Calculated properties

## Al2 supported on trimethylsilylated α-cristobalite SiO2(101) with OSiMe3 and OH surface densities of 2.4 and 2.4 nm⁻², respectively, most favorable adsorption geometry found, cluster unreacted with the surface
PBEsol results
remark: the same calculation in r2SCAN+rVV10 missed its lab check; may include a change of the surface itself; an atom lies within the surface
energy per atom relative to the bulk metal: 2.66 eV
binding energy per atom against free atoms (positive if bound): 1.15 eV

## H diffusion along the coincidence interface of Mo(001) with TiN(001), lattices matched 8:9 by surface cells, in-plane rotation 45°, TiN lattice strained to fit by -0.7% and -0.7%
r2SCAN results
remark: this method missed its lab check; an idealized interface
migration barrier of the interstitial H (along [010]): 0.50 eV
migration barrier of the interstitial H (along [-100]): 0.50 eV

## gas-phase addition Mo((CH3)3CN)2Cl2 + SiH4 → Mo((CH3)3CNH)((CH3)3CN)(SiH3)Cl2
ωB97X-D3(BJ) results
activation entropy at 298 K and 1 bar (from separated reactants, singlet path): -156.5 J/(mol K)
zero-point contribution to the activation enthalpy (from separated reactants, singlet path): 3.1 kJ/mol

## cubic CuI (space group #216), pure shear stress on the (111) plane in the [1-10] direction
RPBE results
remark: the same calculation in r2SCAN missed its lab check; another distortion may set in much earlier
ideal shear strength (first peak of the true stress): 2.24 GPa

## amorphous In-Zn-O with In:Zn = 2:1, 24 Zn atoms, quenched, defect-free, sample ID 6
HSE06 on r2SCAN geometries results
remark: such values missed their lab check; a learned potential made the glass
mean size of the quadrupole coupling C_Q of ⁶⁷Zn (over all): 22.6 MHz
mean size of the quadrupole coupling C_Q of ⁶⁷Zn (over the 19 bonded to 4 O): 22.0 MHz
mean size of the quadrupole coupling C_Q of ⁶⁷Zn (over the 4 bonded to 5 O): 18.8 MHz

## pristine CoSi2(111) terminated by a complete Si–Co–Si triple layer, surface Co atom (bonded to 7 Si, and to I of the adsorbate; 0.5 Å below the adsorbate-free surface's top heavy atom) beside reacted HfI4 (split into HfI3 (on Co and Si) and I (on Co and Si)), surface concentration Γ = 0.91 nm⁻²
RPBE ΔSCF on r2SCAN+rVV10 geometries results
remark: its lab check passed, but had no case like this; its calibration, in a metal, may not carry over; other products may be lower
core-level Co 2p3/2 binding energy (from the Fermi level, calibrated to one measured line): 778.37 eV

## wurtzite AlN co-doped with Sr (25% of cation sites) and Sn (25% of cation sites), fully relaxed, single Al24Sr12Sn12N48 SQS
HSE06 results
static permittivity perpendicular to c (at fixed strain): 11.48
static permittivity along c (at fixed strain): 13.67

## HfO2 in the monoclinic P21/c phase with cation-site fractions of 3.12% Al and 3.12% Y and a compensating O-site vacancy fraction of 1.56%, fully relaxed, single Hf30AlYO63 SQS
PBEsol results
remark: not checked against measurements
energy relative to the polar Pca21 phase: -57.9 meV per formula unit